Within PBEsol, RuCo<sub>3</sub>Ni [R3m, rhombohedral] (on the lattice of FeCo3Ni) is found to have a calculated band gap of 0.00 eV.

Within GW (G0W0 from PBE), rock-salt CaS is found to have a calculated band gap of 4.00 eV. In experiments on it, the band gap is 4.43 eV (NaCl type, single crystal, 2 K, indirect, X conduction band to Γ valence band).

Zn2LaSbO6 [R-3] was studied in GW (G0W0 from PBEsol), where its calculated band gap equals 4.48 eV.

TaNbN [Cm, monoclinic] was studied in LDA, where its calculated band gap equals 0.00 eV.

MnPtNi6 [P4/mmm] was studied in rSCAN, where its calculated band gap equals 0.00 eV.

Within RPBE, a two-dimensional structure of AsSbSe<sub>3</sub> is found to have a calculated band gap of 0.60 eV.

Cs<sub>2</sub>LiVS<sub>4</sub> [Fddd, orthorhombic] was studied in GLLB-SC, where its calculated band gap equals 2.74 eV.

Cr<sub>2</sub>CN [P-6m2, hexagonal] (+1.2% biaxial strain in the (10-10) plane) was studied in PBE, where its calculated band gap equals 0.00 eV.